First-principles data

At the HISS level, a neutral palladium vacancy defect (VPd) (site 1 of 4) in Au2Pd9Pt in P4/mmm, no. 123 (cell size N_atoms = 24) shows an electronic DOS in a window of about ±0.4 eV centered on the Fermi energy of 0.818 states/eV per atom.
At the r²SCAN+SOC level, neutral antisite iridium on the zirconium sublattice (IrZr) (15-fold site) in IrZr10Sb5 in C2, no. 5 (cell size N_atoms = 32) shows an electronic DOS in a window of about ±0.4 eV centered on the Fermi energy of 0.707 states/eV per atom.
According to r²SCAN-L, SnCu7 in Fm-3m, no. 225 (remark: doubtful) has an electronic DOS in a window of about ±0.4 eV centered on the Fermi energy of 0.300 states/eV per atom.
At the HSE12s level, CoZrSi in Pnma, no. 62 shows an electronic DOS in a window of about ±0.4 eV centered on the Fermi energy of 0.444 states/eV per atom.
According to DFT (PBEsol), NbZrB2 in Amm2, no. 38 has an electronic DOS in a window of about ±0.4 eV centered on the Fermi energy of 0.440 states/eV per atom.
According to r2SCAN meta-GGA, BaIrGa6 in P4/mmm has an electronic DOS in a window of about ±0.4 eV centered on the Fermi energy of 0.376 states/eV per atom.
According to r²SCAN+SOC, BaIr2Sn2 in Cmme has an electronic DOS in a window of about ±0.4 eV centered on the Fermi energy of 0.552 states/eV per atom.
According to r²SCAN+rVV10, CuCo7Nb3Ti in Cm, no. 8 has an electronic DOS in a window of about ±0.4 eV centered on the Fermi energy of 1.284 states/eV per atom.